Calculated properties

In the lab, bulk O2Sn (rutile, P42/mnm) shows a band gap of 3.7 eV. Within HSE06, the (101) facet of cassiterite (O₂Sn) (5.3 Å thick film) is found to have a calculated band gap of 2.41 eV.
Within rVV10, Y substituting for Sb in rhombohedral Sb2Te3 [R-3m] (1 in 14) is found to have a substitution energy of -2.98 eV.
Cl incorporated on the O sublattice (Cl_O) in La₅OSn₃ [Fmmm] (sublattice concentration 1/4) was studied in r2SCAN, where its density of states within about 0.4 eV of the Fermi level equals 0.826 states/eV per atom.
Within r2SCAN, the (001) facet of Ag₂Mg₄Sr [P4₂/mnm] (4.6 Å thick film) is found to have a surface energy of 0.83 J/m2.
Within SevenNet-l3i5 (machine-learned potential), Bi₂O₆SrZr [R3] (remark: doubtful: the cell is unstable against strain in DFT) is found to have a bulk modulus of 78 GPa.
Within WC, the (010) facet of S₅Sc₅Se [P1̄] (16.4 Å thick film) is found to have a density of states within about 0.2 eV of the Fermi level of 0.413 states/eV per atom.
NiPZr₄ [P4/mcc] was studied in LDA, where its density of states within about 0.4 eV of the Fermi level equals 0.962 states/eV per atom.
The (112̄0) facet of AsC₂SbTa₄ [P6̄m2] (6.6 Å thick film) was studied in r2SCAN, where its calculated band gap equals 0.00 eV.
Cu₃Eu₂Ga₄Zn [Cm] was studied in PBEsol, where its net moment equals 1.38 μB/atom.
Within HSE06, In3Ga3PSb5 [Cm] is found to have a calculated widest gap near the Fermi level of 0.467 eV and a calculated gap between filled and empty levels of 0.467 eV.
Within EV93, Ag₄CaGe₂S₈Sr [P222] is found to have a mean electron mass of 0.29 m_e.
A neutral H interstitial in Na5H4F [R-3m] (30-atom cell) was studied in HSE06, where its calculated widest gap near the Fermi level equals 3.078 eV, its calculated gap between filled and empty levels equals 1.162 eV, its net spin moment of the cell equals 1 μB and its largest spin moment on one atom equals 0.048 μB.
N incorporated on the O sublattice (N_O) (3-fold site) in AlGeLaO₅ [C2/c] (sublattice concentration 1/20) was studied in r2SCAN, where its substitution energy equals 5.47 eV.
Within LDA, a sheet of TaMn2S6 [C2/m] (2 layers) (remark: doubtful: the k-mesh, or the interpolation on it, may be too coarse) is found to have a net moment of 0.57 μB/atom.
Within HSE06, Al₂AsInP₂ [P6₃mc] is found to have a calculated smallest direct gap of 1.793 eV and a hole mass (harmonic mean over directions) of 0.319 m_e.
The (11-20) surface of KMg2Cd2As3 [R-3m] (6.6 Å film) was studied in HSE06, where its surface energy equals 0.52 J/m2.
Within r2SCAN, Al₄As₄K₃O₂Rb [P1] is found to have an energy of formation of -1.34 eV/atom.
The (101̄1) facet of AgBi₆In₁₂ [R3̄] (16.2 Å thick film) was studied in BEEF-vdW, where its calculated band gap equals 0.00 eV.
Within LDA, the (100) facet of RuScTa₂ [Immm] (9.5 Å thick film) is found to have a work function of 3.80 eV.
Within HSE06, the (010) surface of CuSn2As3 [Cc] (12.4 Å film) (remark: doubtful: the gap is so narrow that the bands may be crossed or inverted) is found to have a calculated smallest direct gap of 0.539 eV.
The (101) facet of TiVZn₄ [P4/mmm] (10.6 Å thick film) was studied in HSE06, where its density of states within about 0.2 eV of the Fermi level equals 0.468 states/eV per atom.
Within PBEsol, LiRbSe₂Zn [I4̄m2] is found to have a bulk modulus of 29 GPa.
The (001) facet of Al₂CoY [Cmcm] (10.5 Å thick film) was studied in PBEsol, where its calculated band gap equals 0.00 eV.
Ba6Ag5Ga [C2/m] was studied in PBEsol, where its density of states within about 0.4 eV of the Fermi level equals 0.776 states/eV per atom.
S substituting for P (next to 1 P and 3 Pd) in Pd3AuP8 [R-3] (3.12% S) was studied in vdW-DF-C09, where its density of states within about 0.4 eV of the Fermi level equals 0.366 states/eV per atom.
Within BEEF-vdW, a (110)-oriented film of NiY₂Zn (ca. 10 Å thick, outermost yttrium exchanged for copper) is found to have a work function of 4.28 eV.
Within HSE06, Mo incorporated on the Nb sublattice (Mo_Nb) (site 1 of 3) in C₆Nb₃Si₂W [P3m1] (sublattice concentration 1/9) (remark: doubtful: it includes the strain energy of another functional's geometry) is found to have a substitution energy of 1.13 eV.
Within optB88-vdW, Li₂Na₂PbSb₂ [R3̄m] is found to have a mean electron mass of 0.19 m_e.
Fe incorporated on the Ir sublattice (Fe_Ir) in L12 Ir₃Ta (sublattice concentration 1/24) was studied in rev-vdW-DF2, where its density of states within about 0.4 eV of the Fermi level equals 0.481 states/eV per atom.
Within SCAN, Cd incorporated on the In sublattice (Cd_In) (site 2 of 3) in Al₃AsIn₃P₅ [P1] (sublattice concentration 1/6) (remark: doubtful: it includes the strain energy of another functional's geometry) is found to have a substitution energy of 1.23 eV.
In experiments on PbS2Sn (Pnma), the optical gap is 1.05 eV. Within evGW0@PBEsol, PbS₂Sn [P2₁/c] is found to have a calculated band gap of 1.24 eV.
Within HSE06+D3(BJ), NdTe₃ [Cmcm] is found to have a net moment of 0.75 μB/atom.